DFT results

compound  symmetry  case  method  remark  result
Ta3TiRh4Cu16  P-43m, cubic  at p = 2 GPa  BEEF-vdW  -  mean density of states in a window of roughly ±0.4 eV centred on E_F 0.468 states/eV per atom
LaY5As6  C2/m  -2% biaxial strain in the (010) plane  GGA-PBEsol  -  mean density of states in a window of roughly ±0.4 eV centred on E_F 0.145 states/eV per atom; strain-induced change in total energy 10.14 meV atom⁻¹; average in-plane stress (tensile positive) -3.422 GPa
Ga2AlN2P  P6_3mc, hexagonal  -  LAK  -  mean density of states in a window of roughly ±0.4 eV centred on E_F 0.043 states/eV per atom
V3NbHf2N6  P3m1, trigonal  same cell size and shape as Cr3NbHf2N6  GGA-PBEsol  -  mean density of states in a window of roughly ±0.4 eV centred on E_F 0.612 states/eV per atom
Hf3SnSe8  R-3m  -  BEEF-vdW  -  mean density of states in a window of roughly ±0.4 eV centred on E_F 0.204 states/eV per atom
niobium monocarbide (NbC)  Immm, orthorhombic  same cell size and shape as NbB  MS0  -  mean density of states in a window of roughly ±0.4 eV centred on E_F 0.383 states/eV per atom
Fe3Ru2Pt4Ni3  P2/m, monoclinic  -  EV93  not the ground state  mean density of states in a window of roughly ±0.4 eV centred on E_F 1.026 states/eV per atom; spin polarization near the Fermi level 3.08 %; maximum atom-resolved spin moment 3.033 μ_B
V4Te3Se5  Pm  -  GGA-PBEsol  -  mean density of states in a window of roughly ±0.4 eV centred on E_F 0.736 states/eV per atom
Nb4Se3S5  Cm, monoclinic  Cm chemical order, 50% hetero-pairs  rVV10  -  mean density of states in a window of roughly ±0.4 eV centred on E_F 0.568 states/eV per atom; energy difference ΔE with respect to the Cm arrangement having 58% dissimilar-atom pairs 1.736 meV atom⁻¹
ScAu2Sn  R-3m, rhombohedral  -  GGA-PBEsol  -  mean density of states in a window of roughly ±0.4 eV centred on E_F 0.374 states/eV per atom; maximum zone-centre phonon frequency ω_max of the modelled cell 174.8 cm⁻¹
Mo5Ge3  I4/mcm  -0.75% uniaxial strain along [001]  HSE  -  mean density of states in a window of roughly ±0.4 eV centred on E_F 0.489 states/eV per atom
TaV3Ir2Co4  Pmn2_1, orthorhombic  -  BEEF-vdW  -  mean density of states in a window of roughly ±0.4 eV centred on E_F 0.990 states/eV per atom